DFT results

When GB diffusion of Zn in fcc Cu, Σ9 (221)[11̄0] symmetric tilt boundary is calculated with GGA-PBEsol (remark: the same calculation in r2SCAN missed its lab check), the energy of the substitutional Zn above the most stable state of Zn there is 0.00 eV, the energy of the pair of substitutional Zn and a vacancy on Cu sites above the most stable state of Zn there is 0.50 eV and the energy of the Zn interstitial or interstitialcy above the most stable state of Zn there is 0.96 eV.